Calculated properties

With DFT (r2SCAN), we obtain for SrCo2Al9 (P6/mmm) a shear modulus of 68 GPa and a Young's modulus of 163 GPa. Calculations on MgZn2N2 (P-3m1) with DFT (r2SCAN) yield a density of 5.60 g/cm³, an energy above competing phases of 33 meV/atom and a cohesive energy of 3.16 eV/atom. With r²SCAN+rVV10, we obtain for the (001) surface of chalcopyrite ZnSnP2 (I-42d) a surface energy of 1.00 J/m². With DFT (r2SCAN), we obtain for a neutral vacant Bi site (Va(Bi)) in RbAgBi2O4 (C2/m) (Bi-rich) a defect formation energy of 5.10 eV. With r²SCAN+rVV10, we obtain for LuGaO3 (P63cm) a volume of 11.7 Å³ per atom. With DD-RSH-CAM with spin-orbit coupling, we obtain for Cs2PbBr6 (Fm-3m) a theoretical excess of the least direct gap over the band gap by DD-RSH-CAM of 0.00 eV. Calculations on ordered AuGa0.5Al0.5Se2 (I-4) with r²SCAN+rVV10 yield a density of 6.97 g/cm³, an energy above competing phases of 112 meV/atom and a cohesive energy of 3.59 eV/atom. Calculations on C2H2N6 (P21/c) with DFT (r2SCAN) yield an electronic permittivity by r2SCAN of 2.63. Calculations on V6CoIr (Pm-3) with DFT (r2SCAN) yield a volume of 12.9 Å³ per atom. With DFT (r2SCAN), we obtain for Ni2In3 (01-11) (P-3m1) (ISPIN = 1) a work function of 4.22 eV. Calculations on Ti3GeN (Pm-3m) with DFT (r2SCAN) yield a largest atomic moment of 0.56 μB, a magnetisation of 0.48 T, a size of the spin polarisation at Fermi level of 38 % and a lead of parallel spins over the best other order of 21 meV per magnetic atom. Calculations on Mn2FePb3 (Cmmm) with DFT (r2SCAN) yield a bulk modulus of 56 GPa. With DFT (r2SCAN), we obtain for a neutral vacant O site (Va(O)) in CaCu6O8 (Fm-3m) (O-rich) a defect formation energy of 2.10 eV. Calculations on BaPt2O6 (P-31m) with r²SCAN+rVV10 yield a volume of 15.1 Å³ per atom. Calculations on Sc16Mo7PoO48 (Fmmm) with r²SCANh yield an energy of formation of -2.98 eV per atom. With r²SCAN+rVV10, we obtain for GdBiBr6 (C2) a density of 4.98 g/cm³, an energy above competing phases of 13 meV/atom and a cohesive energy of 3.42 eV/atom.